First-principles data

We ran r²SCAN ΔSCF on HSE06 geometries on an O atom (bonded to 2 Hf at 2.01 to 2.04 Å and 1 Zn at 2.08 Å; 4.9 Å from the defect's centre; 1.4 Å into the amorphous HfO2 from the interface) at an O vacancy (charge 0; 4.4 Å into the amorphous HfO2 from the interface) in a stack of a-HfO2 on a-In3GaZn2O8 (remark: atoms' shifts narrowly missed their lab check; one small model of the interface; includes this model's interface dipole) and found that its O 1s binding energy shift relative to the average inside the defect-free amorphous In3GaZn2O8 is -0.85 eV.

We ran optB88-vdW//rev-vdW-DF2 on the reaction Ru(C2H5)Cp(CO)2* → Ru(cyclo[CCHCHCHCH])(C2H5)(CO)2* + H* on Ru(0001) precovered with 10.1 O per nm² (1.59 nm² surface supercell) (remark: the same calculation in rev-vdW-DF2 missed its lab check on clean surfaces' barriers) and found that its E_a from the adsorbed reactant is 1.08 eV.

We ran ωB97M-V//ωB97X-D3(BJ) on the gas-phase dissociative ionization e⁻ + HfCl(NMe2)3 → Hf(NMe2)3⁺ + Cl + 2 e⁻ (remark: not checked against measurements) and found that its minimum energy thermochemically required for the reaction at 0 K is 10.97 eV.

When an O atom (bonded to 2 Ga and 1 Zn; 2.94 Å from the defect) at interstitial H (charge +1; as a hydroxyl; nearest metals In at 2.4 Å, In at 2.6 Å, Ga at 2.9 Å, In at 3.0 Å and Ga at 3.1 Å) in amorphous InGaZnO4 is calculated with LAK on r²SCAN geometries (remark: such values missed their lab check; a learned potential made the glass), the ¹⁷O QCC (C_Q) is 5.50 MHz.

When the reaction Mo(CO)2(PH3)(g) → Mo(CO)(PH3)(g) + CO(g) is calculated with B2GP-PLYP-D3(BJ)//ωB97X-D3(BJ) (remark: not checked against measurements; a ground state's spin is unsure), the BDE(0 K) is 2.83 eV.

When monoclinic ZrO2, space group P21/c, doped with magnesium (3.12% of cation sites) and containing 1.56% compensating oxygen vacancies (Zr31MgO63 SQS supercell, one configuration, matched to the polar phase's (001) plane at -1% biaxial strain, own lowest-energy orientation) is calculated with r²SCAN+rVV10, the effective coordination number of magnesium is 5.7, the average bond length l_av of Mg is 2.101 Å, the effective coordination number of zirconium is 6.6, the average bond length l_av of Zr is 2.128 Å, the effective coordination number of oxygen is 3.4 and the average bond length l_av of O is 2.128 Å.

When 2H-stacked MoS2 (P63/mmc) in which vanadium substitutes for 2% of the molybdenum atoms (impurity density 3.7×10²⁰ cm⁻³) (charge-neutral periodic doped supercell of the layered bulk, at the pristine r2SCAN+rVV10 lattice parameters) is calculated with r²SCAN on r²SCAN+rVV10 geometries (remark: not checked against measurements), the difference in Fermi level depth in the valence band (with SOC minus without, undoped host, rigid bands, equal hole count) is 0.000 eV.

When TiI4(a) + H(a) → TiI3(a) + HI(a) on Al3Ti(110) (Al-terminated) is calculated with RPBE//rev-vdW-DF2 (remark: probably too high; only an estimate, as no saddle converged), the activation barrier from reactants adsorbed at infinite separation is 1.47 eV.

When Mo on the Ti site at the (011) twin boundary in C54 TiSi2 (substituting on the most compressed Ti site, one solute atom per 1.13 nm², with a the shortest axis and c the longest) is calculated with DFT (r2SCAN) (remark: not checked against measurements), the bulk-to-segregation-site energy difference for the solute, substitutional in bulk TiSi2 as reference (negative = exothermic segregation) is 0.06 eV.

When CFO/Cu(111) is calculated with rev-vdW-DF2, the net Bader charge of the adsorbate is -0.50 e, the ΔΦ upon adsorption (1 adsorbate per 0.9 nm²) is 0.40 eV and the largest harmonic frequency of the adsorbed species is 1538 1/cm.

We ran PBEsol on r²SCAN+rVV10 geometries on an unsupported 8-cation-layer (110) slab cleaved from ferroelectric o-ZrO2 (Pca21) (polar c axis, 1 × (3 O → 2 N) per 37 Å² cell on each surface) (remark: not checked against measurements) and found that its surface energy (mean of both faces, relative to the crystal and free NH3 and H2O at 0 K) is 3.31 J/m², its E_rel w.r.t. bulk monoclinic P21/c, NH3(g) and H2O(g) at 0 K is 1011.4 meV per cation, its energy of the parent bulk crystal relative to the bulk monoclinic (P21/c) phase is 52.3 meV per cation, its energy to replace 3 O of the bare film with 2 N, using NH3 and producing H2O (negative if favored) is 4.131 eV and its absolute vacuum-level difference between the two surfaces is 0.01 eV.

We ran RPBE on rescaled PBEsol geometries on the solute Ag on the (111) surface of Ni in No. 225 (unreconstructed stepped (332) slab, type-B close-packed step edge with a triangular microfacet, terraces 11.3 Å across, 7.3 Å of step per Ag atom) (remark: not checked against measurements) and found that its step-edge binding energy E_b (most favourable terrace site to most favourable step site, positive for attraction to the step) is 0.38 eV, its shift in step-edge energy per unit length for terrace-to-step transfer of silver is -50 meV/Å, its log10 of the step-to-terrace site occupancy ratio (most stable site of each, dilute Boltzmann estimate at 25 °C) is 6.4, its log10 of the step-to-terrace site occupancy ratio (most stable site of each, dilute Boltzmann estimate at 200 °C) is 4.0 and its log10 of the step-to-terrace site occupancy ratio (most stable site of each, dilute Boltzmann estimate at 400 °C) is 2.8.